Calculated properties

NaCl-type HoP; r²SCAN+rVV10; calculated density 7.35 g/cm^3; decomposition energy (negative if stable) -277 meV/atom; density of states at the Fermi level 0.08 per eV per atom [lab value: density = 7.304 g/cm³ (X-ray)]
monoclinic Cd2Ti3O8 (space group C2/m); r²SCAN; calculated density 5.27 g/cm^3; decomposition energy (negative if stable) 12 meV/atom; cohesive energy per atom 5.71 eV per atom
rhombohedral La2Th2C3 (space group R-3m); r²SCAN; calculated density 7.85 g/cm^3; decomposition energy (negative if stable) -4 meV/atom; cohesive energy per atom 6.44 eV per atom; density of states at the Fermi level 0.43 per eV per atom
triclinic Gd2Ge2O7 (space group P1); r²SCAN; calculated density 6.63 g/cm^3; decomposition energy (negative if stable) 8 meV/atom; cohesive energy per atom 6.02 eV per atom [lab value: Gd2Ge2O7 (phase not stated): density = 6.7 g/cm³]
Ba3Ca2Au3 (space group Cmcm); r²SCAN; calculated density 6.43 g/cm^3; cohesive energy per atom 3.20 eV per atom
monoclinic BaPt2In3 (space group C2/m); r²SCAN; calculated density 10.04 g/cm^3; decomposition energy (negative if stable) 47 meV/atom; cohesive energy per atom 4.15 eV per atom; density of states at the Fermi level 0.39 per eV per atom
monoclinic BaMg31Ru32P32 (space group Cm), nonmagnetic calculation; r²SCAN; calculated density 5.98 g/cm^3; cohesive energy per atom 4.47 eV per atom; density of states at the Fermi level 0.415 per eV per atom
monoclinic La2C2Se (space group C2/c); r²SCAN; calculated density 5.77 g/cm^3; decomposition energy (negative if stable) -51 meV/atom; cohesive energy per atom 6.27 eV per atom; density of states at the Fermi level 0.27 per eV per atom
CaMoO3 (space group Pnma); GGA-PBEsol; calculated density 5.28 g/cm^3; density of states at the Fermi level 0.50 per eV per atom [lab value: density = 5.171 g/cm³ (perovskite type, X-ray cell volume)]
BiAlTeO6 (space group P312); r²SCAN+rVV10; calculated density 6.87 g/cm^3; decomposition energy (negative if stable) 2 meV/atom; cohesive energy per atom 4.78 eV per atom
rhombohedral BaHf(BO3)2 (space group R-3c); GGA-PBEsol; calculated density 5.59 g/cm^3; decomposition energy (negative if stable) -2 meV/atom
W3Cr5 (space group Amm2); r²SCAN; calculated density 12.14 g/cm^3; decomposition energy (negative if stable) 163 meV/atom; cohesive energy per atom 5.00 eV per atom; density of states at the Fermi level 0.21 per eV per atom
orthorhombic LaB2O4F (space group Pbca); r²SCAN; calculated density 4.23 g/cm^3; decomposition energy (negative if stable) 17 meV/atom; cohesive energy per atom 6.79 eV per atom
monoclinic Ca3Ni4V(SO4)8 (space group C2/m); r²SCAN+U; calculated density 3.42 g/cm^3; decomposition energy (negative if stable) 27 meV/atom
tetragonal SrCu4P3 (space group P4/mmm); r²SCAN; calculated density 5.88 g/cm^3; decomposition energy (negative if stable) 9 meV/atom; cohesive energy per atom 3.90 eV per atom; density of states at the Fermi level 0.28 per eV per atom
monoclinic Zn24V15O60(AsO4) (space group Cm); r²SCAN; calculated density 4.95 g/cm^3; decomposition energy (negative if stable) 1 meV/atom; cohesive energy per atom 4.90 eV per atom